First-principles data

We ran SevenNet-0+D3(BJ) (machine-learned potential) on KLiTaNbS6 (R3) and found that its formation energy is -1.04 eV/atom. When InGa3O6 (Cm) is calculated with DFT-PBEsol, the formation energy is -1.77 eV/atom. When Pb4Sn2P2O13 (Imm2) is calculated with revTPSS (remark: doubtful: it includes the strain energy of another functional's geometry), the formation energy is -1.49 eV/atom. We ran DFT-PBE on Ti2VGeSi5 (I4mm) and found that its formation energy is -0.33 eV/atom.